Task: estimate the DFT (PBEsol) result for VWC2 (space group P3m1, No. 156).
Answer: volume per atom 12 A^3/atom

Task: estimate the r2SCAN+D3(BJ) result for In2SSe2 (space group P-3m1, No. 164) (ε_biax = +2% in the (0001) plane).
Answer: volume per atom 25 A^3/atom